Computed values

We ran r²SCAN on NbTaAsP(010) (Imm2, #44) (6.8 Å thick film) and found that its electronic DOS in a window of about ±0.2 eV centered on the Fermi energy is 0.564 states/eV per atom. We ran GGA-PBE on HfTiTaN3 (P3m1) and found that its electronic DOS in a window of about ±0.2 eV centered on the Fermi energy is 0.365 states/eV per atom. We ran DFT-LDA on the (110) surface of VMn (Pm-3m) (8.0 Å film) (remark: doubtful) and found that its electronic DOS in a window of about ±0.2 eV centered on the Fermi energy is 1.040 states/eV per atom. When CoRh (R-3m, #166) is calculated with DFT-LDA, the electronic DOS in a window of about ±0.2 eV centered on the Fermi energy is 1.383 states/eV per atom, the mean Fermi velocity ⟨vF⟩ is 3.363 10⁵ m/s, the spin polarisation near the Fermi level is -12.41 % and the largest single-site spin moment (m_max) is 1.555 μ_B. We ran DFT-LDA on VTaNbC3 (Imm2) and found that its electronic DOS in a window of about ±0.2 eV centered on the Fermi energy is 0.437 states/eV per atom. We ran r2SCAN+SOC on Al2RhOs(110) (Fm-3m, #225) (12.7 Å thick film) and found that its electronic DOS in a window of about ±0.2 eV centered on the Fermi energy is 0.468 states/eV per atom. When a thin film exposing the (010) face of In2Mg (approximately 9 Å in thickness, {001}-oriented in the parent tetragonal frame, aluminum in place of the outermost indium) is calculated with GGA-PBEsol, the electronic DOS in a window of about ±0.2 eV centered on the Fermi energy is 0.471 states/eV per atom. We ran DFT-LDA on NiPdGe2 (Pmm2, #25) and found that its electronic DOS in a window of about ±0.2 eV centered on the Fermi energy is 0.298 states/eV per atom and its mean Fermi velocity ⟨vF⟩ is 6.136 10⁵ m/s. When Au3Cr(111) (Pm-3m, #221) (9.3 Å thick film) is calculated with r²SCAN (remark: doubtful), the electronic DOS in a window of about ±0.2 eV centered on the Fermi energy is 0.495 states/eV per atom. We ran optB88-vdW on a sheet of NbWS4 (Cm) (2 layers) and found that its electronic DOS in a window of about ±0.2 eV centered on the Fermi energy is 0.442 states/eV per atom. When Pb3Si2C (I-4m2, #119) is calculated with RPBE, the electronic DOS in a window of about ±0.2 eV centered on the Fermi energy is 0.203 states/eV per atom. When TiZrN2(110) (P4/mmm, #123) (8.8 Å thick film) is calculated with GGA-PBE, the electronic DOS in a window of about ±0.2 eV centered on the Fermi energy is 0.467 states/eV per atom.